Simulation summary

Calculations on the magnesium-fluorine pair (Mg_Ga–F_i) in gallium nitride (charge -2) with r²SCAN yield a Bader charge of one Ga atom 3.4 Å from the defect center of 1.61 e, a Bader charge of one Ga atom 3.5 Å from the defect center of 1.61 e and a Bader charge of one Ga atom 4.0 Å from the defect center of 1.60 e.